{"formula": "monoclinic In2SeS", "sg": "Cm", "case": "+2% uniaxial strain along [010], other dimensions held", "xc": "DD-r2SCANH", "calculated band gap [eV]": 1.97}
{"formula": "cubic GeF3", "sg": "Fm-3m", "xc": "HSE06", "calculated band gap [eV]": 5.15}
{"formula": "cubic NiPtGe", "sg": "F-43m", "case": "on the lattice of PdPtGe", "xc": "PBEsol+SOC", "calculated band gap [eV]": 0.00}
{"formula": "rhombohedral CdHgS2", "sg": "R3m", "xc": "r2SCAN", "calculated band gap [eV]": 0.44}
{"formula": "tetragonal Zr2Nb2Zn", "sg": "I4/mmm", "xc": "r2SCAN", "calculated band gap [eV]": 0.00}
{"formula": "rhombohedral CoIr3Sb4Te4", "sg": "R3", "case": "-2.4% biaxial strain in the (0001) plane", "xc": "LDA", "calculated band gap [eV]": 0.41}
{"formula": "Mg2C3", "sg": "C2/m", "xc": "HSE06", "calculated band gap [eV]": 2.35}
{"formula": "α-PbO2", "case": "-0.5% uniaxial strain along [100]", "xc": "LDA", "calculated band gap [eV]": 0.00, "experiment": "unstrained PbO2 (β, P42/mnm): optical gap 1.7 eV"}
{"formula": "AgZn2InSe4", "sg": "I-42m", "xc": "HSE06", "calculated band gap [eV]": 1.49}
{"formula": "VMo3", "sg": "Fm-3m", "case": "on the lattice of NbMo3", "xc": "HSE06", "calculated band gap [eV]": 0.00}
{"formula": "tetragonal Au6In", "sg": "P4/mmm", "case": "on the lattice of Au6Ag", "xc": "SOGGA", "calculated band gap [eV]": 0.00}
{"formula": "GeTe2", "sg": "P41212", "xc": "LDA", "calculated band gap [eV]": 0.00, "experiment": "GeTe2 (cubic): optical gap 0.7 eV (film, annealed at 200 °C, crystallised, some Te-Te bonds, Tauc plot)"}
{"formula": "rhombohedral BaTiO3", "sg": "R3m", "case": "+1.6% biaxial strain in the (11-20) plane", "xc": "TPSS", "calculated band gap [eV]": 2.04, "experiment": "unstrained BaTiO3 (P4mm): band gap 3.25 eV"}
{"formula": "tetragonal ScPdAu", "sg": "I4mm", "xc": "HSE06", "calculated band gap [eV]": 0.00}
{"formula": "tetragonal LaAuGa6", "sg": "P4/mmm", "case": "at 10 GPa", "xc": "HSE06", "calculated band gap [eV]": 0.00}
{"formula": "SrCaCd", "sg": "P4/nmm", "xc": "AM05", "calculated band gap [eV]": 0.00}